DFT results

r2SCAN meta-GGA gives the 193Ir Mössbauer spectrum of VNi2Ir2 (C2/m) a chemical isomer shift of Ir relative to iridium metal of 1.09 mm/s.